{"compound": "KLi2As", "space_group": "R3m", "method": "PET-OMat-S (machine-learned potential)", "Hill shear modulus [GPa]": 11.35, "Young's modulus (Voigt–Reuss–Hill average) [GPa]": 28.47, "c11 [GPa]": 65.92, "c12 [GPa]": 8.83, "c13 [GPa]": -0.88, "c33 [GPa]": 37.45}
{"compound": "Y4Pt3Pd", "space_group": "P4/mmm", "method": "PET-OMat-S (machine-learned potential)", "Hill shear modulus [GPa]": 37.00, "Young's modulus (Voigt–Reuss–Hill average) [GPa]": 99.25, "c11 [GPa]": 152.6, "c12 [GPa]": 83.54, "c13 [GPa]": 76.76, "c33 [GPa]": 158.5}
{"compound": "ZnSnBi2", "space_group": "I-42d", "method": "DFT-HSE06", "Hill shear modulus [GPa]": 20.01, "Young's modulus (Voigt–Reuss–Hill average) [GPa]": 51.26, "c11 [GPa]": 55.85, "c12 [GPa]": 30.51, "c13 [GPa]": 30.03, "c33 [GPa]": 58.28}
{"compound": "Pb3SnSeTe3", "space_group": "P4/mmm", "method": "PET-OMat-S (machine-learned potential)", "Hill shear modulus [GPa]": 19.68, "Young's modulus (Voigt–Reuss–Hill average) [GPa]": 50.66, "c11 [GPa]": 64.07, "c12 [GPa]": 42.41, "c13 [GPa]": 10.96, "c33 [GPa]": 100.1}
{"compound": "LaZnSi3", "space_group": "I-4m2", "method": "MACE-MPA-0 (machine-learned potential)", "Hill shear modulus [GPa]": 20.04, "Young's modulus (Voigt–Reuss–Hill average) [GPa]": 55.27, "c11 [GPa]": 102.2, "c12 [GPa]": 72.76, "c13 [GPa]": 60.79, "c33 [GPa]": 94.13}
{"compound": "AgLaF4", "space_group": "P4/mmm", "method": "DFT-r2SCAN", "Hill shear modulus [GPa]": 24.34, "Young's modulus (Voigt–Reuss–Hill average) [GPa]": 65.86, "c11 [GPa]": 143.3, "c12 [GPa]": 63.46, "c13 [GPa]": 47.25}
{"compound": "LaGaSe2", "space_group": "Pmn21", "method": "PET-OMat-S (machine-learned potential)", "Hill shear modulus [GPa]": 31.22, "Young's modulus (Voigt–Reuss–Hill average) [GPa]": 78.49, "Poisson's ratio (Voigt–Reuss–Hill average)": 0.257, "polycrystalline P-wave velocity [km s⁻¹]": 3.983, "transverse wave speed c_T in a polycrystalline solid [km s⁻¹]": 2.277, "Debye temperature from elastic constants [K]": 256.7}
{"compound": "CuPSe", "space_group": "Pmn21", "method": "MACE-MPA-0 (machine-learned potential)", "Hill shear modulus [GPa]": 21.73, "Young's modulus (Voigt–Reuss–Hill average) [GPa]": 57.80, "Poisson's ratio (Voigt–Reuss–Hill average)": 0.330, "polycrystalline P-wave velocity [km s⁻¹]": 4.009, "transverse wave speed c_T in a polycrystalline solid [km s⁻¹]": 2.021, "Debye temperature from elastic constants [K]": 257.2}